{"formula": "Ga2In4LaPd", "sg": "#123", "xc": "SevenNet-0 (machine-learned potential)", "bulk modulus B_0 [GPa]": 62}
{"formula": "Ag2BaMgNb2O8", "sg": "#147", "case": "on the lattice of BaMgAg2As2O8", "xc": "DFT-r2SCAN", "bulk modulus B_0 [GPa]": 123}
{"formula": "C3Ge5PbSi7", "sg": "#160", "xc": "PET-MAD-S 1.6 (machine-learned potential)", "bulk modulus B_0 [GPa]": 93}
{"formula": "Ti2N2S", "sg": "P-3m1", "xc": "MACE-MPA-0 (machine-learned potential)", "bulk modulus B_0 [GPa]": 140}
{"formula": "AsIn4P2Sb", "sg": "#156", "xc": "PET-OMat-S (machine-learned potential)", "bulk modulus B_0 [GPa]": 47}
{"formula": "C2SeTeZr4", "sg": "#187", "xc": "DFT-r2SCAN", "bulk modulus B_0 [GPa]": 150}
{"formula": "Co3Ge4Pd", "sg": "#12", "xc": "DFT-r2SCAN", "bulk modulus B_0 [GPa]": 162}
{"formula": "C24H12Cl6", "sg": "P-1", "xc": "rVV10", "bulk modulus B_0 [GPa]": 11}